Calculated properties

According to GGA-PBEsol, a neutral In vacancy (V_In) (site 3 of 3) in orthorhombic In₅Al (Cmmm) (supercell size: 36 atoms) has a DOS near EF (about ±0.4 eV) of 0.470 states/eV per atom.

At the r2SCAN+SOC level, a Pd-for-Nb substitution (Pd_Nb) in A15 niobium-three-tin (1-in-24 replacement) shows a DOS near EF (about ±0.4 eV) of 0.913 states/eV per atom.

According to HSEsol, tetragonal YCo₂Ge₂(100) surface (P4/nmm) (t_film = 6.0 Å) has a theoretical electronic band gap of 0.00 eV.

At the GAM level, trigonal Ti₄V₂C₃N₃ (P3m1) shows a DOS near EF (about ±0.4 eV) of 0.471 states/eV per atom.

According to GGA-PBEsol, a Be-for-Pd substitution (Be_Pd) in delta-Pd₂Al₃ (P3̄m1) (1-in-18 replacement) has a DOS near EF (about ±0.4 eV) of 0.233 states/eV per atom.

According to PET-MAD-S 1.6 (machine-learned potential), Ti2CSn (C2/m) has a mean atomic volume of 15.1 Å³ per atom.

At the HISS level, orthorhombic Si₂GeSn(100) surface (Fmm2) (12.1 Å thick hydrogen-passivated film) shows an electron affinity (EA) of 3.62 eV.

At the r²SCAN level, a neutral Zr vacancy (site 1 of 2) in Zr2TiNb3N6 (P3m1) (48-atom cell, from the pure elements) shows a ΔEf of 3.03 eV.

At the HSE level, a Fe-for-Nb substitution (Fe_Nb) in A15 triniobium germanide (1-in-24 replacement) shows a substitution energy E_sub of 1.68 eV.

According to r2SCAN+SOC, orthorhombic VMo₂ (Cmcm) has a DOS near EF (about ±0.2 eV) of 0.510 states/eV per atom.

At the r2SCAN+SOC level, Ga substituting for B (site 1 of 3) in hP12-WB2 (P63/mmc) (12.5% Ga) shows a DOS near EF (about ±0.4 eV) of 0.354 states/eV per atom.

At the MACE-MPA-0 (machine-learned potential) level, cubic In₃GaSe₄ (Pm3̄m) shows a speed of sound (shear waves, polycrystal) of 1.778 km/s and a Debye temperature from elastic wave velocities of 201.7 K.

According to GGA-PBEsol, Ag4CuAuN2Te8 (P-4) has a DOS near EF (about ±0.4 eV) of 0.492 states/eV per atom and a highest Γ-point phonon frequency of the simulation cell of 374.3 cm⁻¹.

According to r2SCAN+D3(BJ), Hf2ZrSSe3Te2 (Cm) has a ΔH_mix relative to Hf₃SSe₃Te₂ (Cm) and Zr₃SSe₃Te₂ (Cm) of -0.515 meV atom⁻¹.

According to GGA-PBEsol, a Nb-for-Ge substitution (Nb_Ge) in chalcopyrite magnesium germanium diphosphide (1-in-8 replacement) has a total spin magnetic moment of the cell of 1 μ_B and a maximum local spin moment of 0.470 μ_B.

At the r²SCAN level, zircon scandium orthovanadate shows a C44 of 32.85 GPa, a Voigt-Reuss-Hill Poisson ratio ν_VRH of 0.357, a polycrystalline longitudinal sound velocity of 7.889 km/s, a speed of sound (shear waves, polycrystal) of 3.723 km/s and a Debye temperature from elastic wave velocities of 547.7 K.

At the PBEsol+DMFT level, tetragonal BaRuPF(100) surface (P4/nmm) (t_film = 10.2 Å) shows a theoretical electronic band gap of 0.00 eV.

According to GGA-PBEsol, the (010) surface of Ni5Si (Cmmm) (5.1 Å film) has a ⟨dNN⟩ of 2.375 Å, a geometric slab thickness excluding atomic radii of 3.240 Å and a shortest interatomic contact of 2.373 Å.

At the HSE level, a Mn-for-Pt substitution (Mn_Pt) in fluorite-type platinum dialuminide (1-in-8 replacement) shows a DOS near EF (about ±0.4 eV) of 0.370 states/eV per atom, a spin polarization near the Fermi level of -9.62 %, a total spin magnetic moment of the cell of 3.568 μ_B and a maximum local spin moment of 3.949 μ_B.

According to GGA-PBEsol, orthorhombic NaSr₂Pb₂B₃N₆ (Fmmm) has a Debye temperature from elastic wave velocities of 359.6 K.

According to r2SCAN+SOC, tetragonal TiPtNiZn (I4̄m2) (remark: doubtful: the average over energy may be far from the value at the Fermi level itself, and can even change the other way) has a DOS near EF (about ±0.4 eV) of 0.570 states/eV per atom.

At the HISS level, orthorhombic FeCoNi₃ (Cmcm) shows a total magnetic moment per atom of 1.41 μB per atom.

At the r²SCAN level, orthorhombic Co₄Ni₃(110) surface (Immm) (t_film = 6.0 Å) shows an E_surf of 2.24 J/m^2.

According to PET-OMat-S (machine-learned potential), the (010) surface of Cu3Nb2O8 (P-1) (9.6 Å film) (remark: not the ground state) has an E_surf of 1.81 J/m^2.